Computed values

Compound  Space group  System  Functional  Calculated band gap [eV]
orthorhombic ordered YGa2Sc0.5Al0.5N4  Amm2, no. 38  -3% axial strain in the [001] direction  DD-r2SCANH  2.87